Within PBEsol, BAl<sub>3</sub>Sb<sub>4</sub> (R3m, rhombohedral) is found to have a softest optical mode frequency at q = 0 (negative if unstable) of 39.12 cm-1.

NiRhMo (P6<sub>3</sub>/mmc, hexagonal) was studied in LDA (remark: doubtful), where its ΔE<sub>f</sub> equals 0.05 eV per atom.